Ti at the coincidence interface of Rh(111) with N-terminated WC-type TaN(0001), one solute atom per 1.00 nm², matched at 16:13 surface cells, rotated by 13.9°, TaN strained by 1.5% and 1.5%
functional: RPBE
remark: not checked against measurements; an idealized interface, with no sites tried inside the TaN
E_seg at the most favorable segregation site, relative to a substitutional site in bulk Rh (negative if bound): -1.09 eV

Mg at the fcc Rh Σ9 (114)[1-10] symmetric tilt GB, Rh substitutional site, 3.4 Å off the boundary plane, 1 solute/1.23 nm²
functional: r²SCAN
remark: this method missed its lab check
solute binding energy relative to a substitutional site in bulk Rh, negative if bound: -0.11 eV

In at the Rh(111)/α-quartz SiO2(0001) coincidence interface with O-terminated SiO2, substitutional at the Rh site under greatest compression, 0.81 nm² per solute, 13:4 supercell matching, rotation 13.9°, in-plane strain in SiO2 of -1.5% and -1.5%
functional: r²SCAN
remark: not checked against measurements; an idealized interface, with no sites tried inside the SiO2
solute binding energy relative to a substitutional site in bulk Rh, negative if bound: -0.90 eV

Nb at the coincidence interface of Rh(111) with Ti-terminated TiN(111), one solute atom per 1.00 nm², matched at 16:13 surface cells, rotated by 13.9°, TiN strained by -0.4% and -0.4%
functional: GGA-PBEsol
remark: not checked against measurements; an idealized interface, with no sites tried inside the TiN
E_seg at the most favorable segregation site, relative to a substitutional site in bulk Rh (negative if bound): 0.11 eV

Ti at the coincidence interface of Rh(111) with Ti(0001), solute coverage 1 atom per 1.00 nm², 16:13 coincidence cell, 13.9° rotation, Ti strained 1.6% and 1.6%
functional: RPBE
remark: not checked against measurements; an idealized interface, with no sites tried inside the Ti
E_seg at the most favorable segregation site, relative to a substitutional site in bulk Rh (negative if bound): 0.15 eV

interfacial Mo in the Rh(111)/bcc-Ta(110) coincidence-lattice supercell, solute coverage 1 atom per 0.75 nm², 6:5 coincidence cell, 19.5° rotation, Ta strained -0.4% and -2.4%
functional: RPBE
remark: not checked against measurements; an idealized interface, with no sites tried inside the Ta
E_seg at the most favorable segregation site, relative to a substitutional site in bulk Rh (negative if bound): 0.09 eV

In at the Rh/β-Si3N4 coincidence phase boundary, (111) plane of Rh against (0001) plane of β-Si3N4, one impurity atom per 1.56 nm², near-coincidence match of 25:3 surface cells, in-plane rotation 30°, misfit accommodated by straining Si3N4 2% and 2%
functional: r²SCAN
remark: not checked against measurements; an idealized interface, with no sites tried inside the Si3N4
E_seg at the most favorable segregation site, relative to a substitutional site in bulk Rh (negative if bound): -0.76 eV